Q: What does PBEsol+D3(BJ) give for kyawthuite (bismuth antimonate) ([010]–[001] shear strain: +1.2%)?
A: The E(ε) − E(0) is 0.553 meV/atom and the shearing stress is 1.152 GPa.

Q: What does CHGNet 0.3.0 (machine-learned potential) give for orthorhombic Co₃Mn₃Sn₂ (Amm2, orthorhombic) (-1% equibiaxial strain in (001))?
A: The E(ε) − E(0) is 0.903 meV/atom and the mean in-plane stress (negative in compression) is -1.026 GPa.

Q: What does DFT (PBE) give for a two-dimensional crystal of HfSeTe (+4.8% equibiaxial in-plane strain)?
A: The E(ε) − E(0) is 34.93 meV/atom and the mean in-plane stress (σxx + σyy)/2 (negative in compression) is 2.680 N/m.

Task: estimate the PBE+D3(BJ) result for orthorhombic Mo₂ReS₈W (Pmm2, orthorhombic) (+1.5% [001] uniaxial strain).
Answer: E(ε) − E(0) 2.155 meV/atom and tension-positive uniaxial stress 2.676 GPa

Q: What does MACE-MPA-0 (machine-learned potential) give for Mg2CdZnO4 (Pm) (+0.8% biaxial strain in the (001) plane)?
A: The E(ε) − E(0) is 0.750 meV/atom and the mean in-plane stress (negative in compression) is 1.125 GPa.

Q: What does PET-OMAD-S (machine-learned potential) give for monoclinic AlIn₃N₄ (Cm, monoclinic) (+0.75% equibiaxial strain in (001))?
A: The E(ε) − E(0) is 1.149 meV/atom and the mean in-plane stress (negative in compression) is 1.700 GPa.

Q: What does rigid-ion Morse (force field) give for Ba3ZrTi2O9 (P4/mmm) (-0.5% biaxial strain in the (001) plane)?
A: The E(ε) − E(0) is 0.634 meV/atom and the mean in-plane stress (negative in compression) is -1.513 GPa.

Q: What does SevenNet-0 (machine-learned potential) give for rhombohedral AlInO₄Zn (R3m, rhombohedral) (+2% equibiaxial strain in (0001))?
A: The E(ε) − E(0) is 6.882 meV/atom and the mean in-plane stress (negative in compression) is 4.602 GPa.

Q: What does PET-OMAD-S (machine-learned potential) give for gamma-CuTi (+1.5% equibiaxial strain in (001))?
A: The E(ε) − E(0) is 3.993 meV/atom and the mean in-plane stress (negative in compression) is 3.084 GPa.

Q: What does SevenNet-0 (machine-learned potential) give for Zr3Ti2N5 (C2/m) (-4.5% biaxial strain in the (100) plane)?
A: The E(ε) − E(0) is 85.24 meV/atom and the mean in-plane stress (negative in compression) is -29.08 GPa.

Task: estimate the DFT (PBE) result for cubic boron monoarsenide (biaxially strained by +1% in the (001) plane, cell otherwise fixed).
Answer: E(ε) − E(0) 2.770 meV/atom and mean in-plane stress (negative in compression) 3.165 GPa

Task: estimate the RPBE result for zinc-blende GaAs (F-43m) (+2% uniaxial strain along [110]).
Answer: E(ε) − E(0) 4.351 meV/atom and tension-positive uniaxial stress 1.849 GPa